DFT results

r²SCAN+rVV10 predicts that the reaction Si2H5* → SiH2* + SiH3* (decomposition of an adsorbed fragment; the group's SiH3 moves to a surface Ge atom that is three or more bonds from its site, and its Si atom bonds to a surface Ge atom that is two bonds from its site) at the two atoms of one dimer (Ge-Si2H5 and Ge-H) on otherwise clean 1 ML Ge/Si(001)-(2×1) (slab model with a 2.36 nm² lateral cell) has a distance between Si and Ge at the transition state, the shorter of two bonds the reaction forms of 2.48 Å, a TS bond distance Si-Ge, longer of the two bonds formed in the reaction of 2.96 Å, a d(Si–Si) at the TS (bond cleaved) of 3.39 Å and a lower limit of the transition-state imaginary frequency of 77 1/cm.